DFT results

2H-WS2 (P63/mmc), N on S's site next to Nb on W's site | HSE06 | pair binding energy ((N_{S}–Nb_{W})⁰ from N_{S}⁰ + Nb_{W}¹⁻ + h⁺, positive = bound) 0.20 eV | pair binding energy ((N_{S}–Nb_{W})¹⁻ from N_{S}⁰ + Nb_{W}¹⁻, positive = bound) -0.05 eV | pair binding energy ((N_{S}–Nb_{W})²⁻ from N_{S}¹⁻ + Nb_{W}¹⁻, positive = bound) -0.62 eV
tetragonal Al₄Co₅Si (P4/mmm), (100)-oriented surface, outermost layer 5 Co, subsurface Al₄Si | r2SCAN | workfunction 4.33 eV
monoclinic Zn₃SeS₂ (Cc), missing S atom (v_{S}), lattice site 4a (0.39 0.25 0.63), growth environment most favourable for its incorporation | r²SCAN with HSE06 band edges (remark: further charges may be stable) | defect formation energy with E_F halfway between the VBM and CBM 2.17 eV
sinoite (Si₂N₂O), defect pair of an O-on-N antisite defect and a missing Si atom (O_{N}–v_{Si}) | HSE06 (remark: O_N–v_Si(-3) may not be converged; O_N–v_Si can rearrange into a lower defect) | (3-/2-) triple acceptor level above the valence band 3.37 eV | (3-/2-) triple acceptor level below the conduction band 3.24 eV